{"compound": "(110) face of copper with one gallium atom incorporated substitutionally in its first atomic layer", "method": "rev-vdW-DF2", "remark": "this method missed its lab check on pure metals", "ΔE for host + GaH₃(g) → host with Ga in place of one Cu + 3/2 H₂(g) + Cu(s) [eV]": -2.32, "E_seg (vs. equivalent site 3.7 Å deep, negative when this site is preferred) [eV]": -0.48}
{"compound": "Mo atom occupying an Ru site in amorphous Ru₅₀Ta₅₀", "system": "average over sites", "method": "RPBE on r2SCAN geometries", "remark": "not checked against measurements; a learned potential made the glass; only 2 sites gave a value", "site-substitution energy against elemental bulk Mo and Ru [eV]": 0.63}
{"compound": "O in place of one Rh atom 3.7 Å below the Rh(100) surface", "system": "O relaxes off the site", "method": "r2SCAN+rVV10 on rescaled rev-vdW-DF2 geometries", "remark": "the same calculation in rev-vdW-DF2 missed its lab check on pure metals", "substitutional formation energy E_f (μ_O from gaseous H₂O minus H₂, μ_Rh from bulk solid Rh) [eV]": 3.78}
{"compound": "Hf-substituted IrAl(110) (one Al replaced in the terminating Al/Ir plane)", "method": "rev-vdW-DF2", "remark": "this method missed its lab check on pure metals", "substitution energy of Hf for Al relative to bulk Hf and bulk Al [eV]": -0.39, "E_seg (vs. equivalent site 4.4 Å deep, negative when this site is preferred) [eV]": -0.63}
{"compound": "substitutional F at the Ni site 3.8 Å below the Si-terminated NiSi₂(111) surface", "system": "F shifts off the site during geometry optimization", "method": "RPBE on rescaled rev-vdW-DF2 geometries", "remark": "the same calculation in rev-vdW-DF2 missed its lab check on pure metals", "substitution energy with F referenced to HF(g) − ½ H₂(g) and Ni to ferromagnetic bulk Ni [eV]": 3.51}
{"compound": "one arsenic atom incorporated in MnP-type RhSi at the silicon lattice site 2.6 Å below the (011) surface terminated by silicon", "system": "indices refer to a cell with b < a < c", "method": "RPBE on rescaled rev-vdW-DF2 geometries", "remark": "the same calculation in rev-vdW-DF2 missed its lab check on pure metals", "ΔE for host + AsH₃(g) → host with As in place of one Si + 3/2 H₂(g) + Si(s) [eV]": 0.57, "E_seg (vs. equivalent site 4.2 Å deep, negative when this site is preferred) [eV]": 0.17}
{"compound": "Ta in place of one Si atom in the top plane of the Si-terminated hexagonal MoSi2(10-11) surface", "method": "RPBE on rescaled rev-vdW-DF2 geometries", "remark": "the same calculation in rev-vdW-DF2 missed its lab check on pure metals", "substitution energy of Ta for Si relative to bulk Ta and bulk Si [eV]": 1.09, "E_seg (vs. equivalent site 4.5 Å deep, negative when this site is preferred) [eV]": -0.61}
{"compound": "ferromagnetic Ni(111) with one Ni atom at a depth of 2.0 Å replaced by Ti", "method": "rev-vdW-DF2", "remark": "this method missed its lab check on pure metals", "E_f(Ti_Ni) vs. solid Ti and FM bulk Ni [eV]": -1.82, "E_seg (vs. equivalent site 4.0 Å deep, negative when this site is preferred) [eV]": -0.27}
{"compound": "Ni in place of one Ru atom 2.3 Å below the stepped Ru(10-15) surface", "method": "r2SCAN+rVV10 on rescaled rev-vdW-DF2 geometries", "remark": "the same calculation in rev-vdW-DF2 missed its lab check on pure metals", "E_f(Ni_Ru) referenced to solid Ru and FM bulk Ni [eV]": 0.35, "E_seg (vs. equivalent site 3.9 Å deep, negative when this site is preferred) [eV]": -0.08}
{"compound": "C_Al defect 4.3 Å beneath the Al/Rh-terminated (110) surface of RhAl", "system": "C shifts off the site during geometry optimization", "method": "BEEF-vdW on rescaled rev-vdW-DF2 geometries", "remark": "the same calculation in rev-vdW-DF2 missed its lab check on pure metals", "reaction energy for C substitution on the Al site, consuming CH₄(g) and producing 2 H₂(g) and Al(s) [eV]": 6.46}
{"compound": "Si in place of one Ti atom 3.8 Å below the Si/Ti-terminated Ti5Si3(0001) surface", "method": "RPBE on rescaled rev-vdW-DF2 geometries", "remark": "the same calculation in rev-vdW-DF2 missed its lab check on pure metals", "substitution energy of Si for Ti relative to bulk Si and bulk Ti [eV]": 1.63}
{"compound": "As in place of one N atom in the top plane of the N-terminated ε-TaN(10-11) surface", "system": "As shifts off the site during geometry optimization", "method": "RPBE on rescaled rev-vdW-DF2 geometries", "remark": "the same calculation in rev-vdW-DF2 missed its lab check on pure metals; metastable, as the impurity lies lower away from the site", "substitution energy (As taken from gaseous AsH3 minus 3/2 H2, N returned to gaseous NH3 minus 3/2 H2) [eV]": -0.47, "E_seg (vs. equivalent site 4.8 Å deep, negative when this site is preferred) [eV]": -4.85}
{"compound": "Ti_Ni defect 3.3 Å beneath the Ni/Si-terminated (010) surface of NiSi", "system": "indices refer to a cell with b < a < c", "method": "RPBE on rescaled rev-vdW-DF2 geometries", "remark": "the same calculation in rev-vdW-DF2 missed its lab check on pure metals", "E_f(Ti_Ni) vs. solid Ti and FM bulk Ni [eV]": 1.19, "E_seg (vs. equivalent site 5.0 Å deep, negative when this site is preferred) [eV]": -0.12}
{"compound": "substitutional Ir at the Ru site 1.3 Å below the Al-terminated RuAl(100) surface", "method": "RPBE on rescaled rev-vdW-DF2 geometries", "remark": "the same calculation in rev-vdW-DF2 missed its lab check on pure metals", "substitution energy of Ir for Ru relative to bulk Ir and bulk Ru [eV]": -0.63}
{"compound": "Ge in place of one Co atom in the top plane of the ferromagnetic Co(0001) surface", "method": "rev-vdW-DF2", "remark": "this method missed its lab check on pure metals", "E_f(Ge_Co) vs. solid Ge and FM bulk Co [eV]": -1.33, "E_seg (vs. equivalent site 4.0 Å deep, negative when this site is preferred) [eV]": -1.08}
{"compound": "C in place of one Ti atom 2.2 Å below the TiN(100) surface", "system": "C shifts off the site during geometry optimization", "method": "rev-vdW-DF2", "remark": "this method missed its lab check on pure metals; metastable, as a structure with a displaced host atom lies over 1 eV lower", "reaction energy for C substitution on the Ti site, consuming CH₄(g) and producing 2 H₂(g) and Ti(s) [eV]": 8.26}
{"compound": "stepped Mo(321) with one Mo atom at a depth of 4.0 Å replaced by Mg", "method": "r2SCAN+rVV10 on rescaled rev-vdW-DF2 geometries", "remark": "the same calculation in rev-vdW-DF2 missed its lab check on pure metals", "substitution energy of Mg for Mo relative to bulk Mg and bulk Mo [eV]": 0.85}
{"compound": "Ru in place of one Si atom 2.1 Å below the Ru/Si-terminated CsCl-type RuSi(110) surface", "method": "BEEF-vdW on rescaled rev-vdW-DF2 geometries", "remark": "the same calculation in rev-vdW-DF2 missed its lab check on pure metals", "substitution energy of Ru for Si relative to bulk Ru and bulk Si [eV]": 2.51, "E_seg (vs. equivalent site 4.2 Å deep, negative when this site is preferred) [eV]": -0.32}
{"compound": "substitutional I at the Pt site 4.0 Å below the Si-terminated PtSi(011) surface", "system": "indices refer to a cell with b < a < c", "method": "r2SCAN+rVV10 on rescaled rev-vdW-DF2 geometries", "remark": "the same calculation in rev-vdW-DF2 missed its lab check on pure metals; a whole plane shifted sideways, so it may depend on the slab's size; metastable, as a structure with a displaced host atom lies over 1 eV lower", "formation energy of substitutional I on the Pt site relative to HI(g) − 1/2 H₂(g) and Pt(s) [eV]": 6.41}
{"compound": "(100) face of iridium with one magnesium atom incorporated substitutionally in its first atomic layer", "method": "BEEF-vdW on rescaled rev-vdW-DF2 geometries", "remark": "the same calculation in rev-vdW-DF2 missed its lab check on pure metals; the real surface reconstructs, unlike this one", "substitution energy of Mg for Ir relative to bulk Mg and bulk Ir [eV]": -1.52, "E_seg (vs. equivalent site 3.8 Å deep, negative when this site is preferred) [eV]": -0.97}
{"compound": "substitutional I on the Ni site 4.4 Å below the Ni-terminated δ-Ni₂Si(100) surface", "system": "indices refer to a cell with b < a < c", "method": "RPBE on rescaled rev-vdW-DF2 geometries", "remark": "the same calculation in rev-vdW-DF2 missed its lab check on pure metals; the clean slab may be magnetic; metastable, as a structure with a displaced host atom lies over 1 eV lower", "substitution energy with I referenced to HI(g) − ½ H₂(g) and Ni to ferromagnetic bulk Ni [eV]": 6.17}
{"compound": "Si-terminated C54 TiSi₂(111) slab with Cl substituted at one Si site 3.1 Å below the surface", "system": "c > b > a cell setting", "method": "r2SCAN+rVV10 on rescaled rev-vdW-DF2 geometries", "remark": "the same calculation in rev-vdW-DF2 missed its lab check on pure metals; the clean surface is partly reconstructed", "formation energy of substitutional Cl on the Si site relative to HCl(g) − 1/2 H₂(g) and Si(s) [eV]": 2.12, "E_seg (vs. equivalent site 4.4 Å deep, negative when this site is preferred) [eV]": -0.04}
{"compound": "C in place of one Ni atom 0.2 Å below the Al/Ni-terminated NiAl(110) surface", "system": "C relaxes off the site", "method": "RPBE on rescaled rev-vdW-DF2 geometries", "remark": "the same calculation in rev-vdW-DF2 missed its lab check on pure metals", "substitution energy with C referenced to gas-phase CH₄ minus 2 H₂ and Ni to ferromagnetic bulk Ni [eV]": 4.01, "E_seg (vs. equivalent site 4.2 Å deep, negative when this site is preferred) [eV]": -0.91}
{"compound": "substitutional S at the Ti site 1.3 Å below the Al-terminated Al₃Ti(110) surface", "system": "S shifts off the site during geometry optimization", "method": "RPBE on rescaled rev-vdW-DF2 geometries", "remark": "the same calculation in rev-vdW-DF2 missed its lab check on pure metals; metastable, as the impurity lies lower away from the site", "substitutional formation energy E_f (μ_S from gaseous H₂S minus H₂, μ_Ti from bulk solid Ti) [eV]": 1.45, "E_seg (vs. equivalent site 4.0 Å deep, negative when this site is preferred) [eV]": -0.46}